With HSE06 ΔSCF on r2SCAN+rVV10 geometries, we obtain for a surface Ga atom (bonded to 4 O, and to N of the adsorbate; 1.7 Å below the adsorbate-free surface's top heavy atom) beside intact adsorbed ZrCp(NMe2)3 on InGaZnO4 (amorphous, bare surface) (coverage 0.86 per nm²) (remark: its lab check passed, but had no case like this; one small patch, and a learned potential made the glass; at best metastable, as a reacted form is lower) a Ga 2p3/2 core-level shift with respect to the substrate line of -0.22 eV.